First-principles data

Formula, System, Functional, Remark, Isotropic HFCC of magnesium-25 [MHz], Axial component b of the ²⁵Mg hyperfine tensor (A_∥ = A_iso + 2b) [MHz]
magnesium oxide (MgO), "pair made of a Mg vacancy and a Ti-for-Mg substitution, charge +1, spin 1/2, about Cs symmetry, nucleus: Mg with 6 O at 2.01 to 2.23 Å, 2.23 Å from the atom with the most spin", r2SCAN on HSE06 geometries, "HSE06, which gave the structure, may spread the hole too far; the isotropic part lacks core polarization", 4.29, -0.59